DFT results

Formula & Symmetry & Theory & Remark & E_form [eV atom⁻¹] \\
\hline
AuBaP & P63/mmc & LDA & - & -1.0 \\
Al9HfTa2 & Fmmm & r2SCAN-L & - & -0.4 \\
BeZnPbTe3 & Cc & HSE & - & -0.4 \\
Mg2S3O & P21 & LDA & doubtful: it includes the strain energy of another functional's geometry & -1.3 \\
Sc3S4 & C2/m & WC & doubtful: it includes the strain energy of another functional's geometry & -2.1 \\
Sr4TeSI2 & P2/m & PET-OMat-S (machine-learned potential) & - & -1.6 \\
CuAg & Amm2 & MS-PBEl & doubtful: it includes the strain energy of another functional's geometry & 0.4 \\
Ge2SSe3 & P-3m1 & LDA & - & -0.2 \\